Simulation summary

- polar orthorhombic (Pca21) ZrO2 with Ba on 6.25% of the cation sites and Nb on 12.5% of the cation sites, stress-free, one quasi-random Zr26Nb4Ba2O64 cell: r²SCAN+rVV10 effective coordination number of Nb 6.3, mean bond length of Nb 2.040 Å, effective coordination number of Zr 6.6, mean bond length of Zr 2.145 Å, effective coordination number of Ba 6.8, mean bond length of Ba 2.517 Å